Computed values

1. BaZrN₂, film, in (100) orientation,, about 10 Å thick, with Ca for the outermost Ba: r2SCAN meta-GGA E_vac − E_VBM 3.27 eV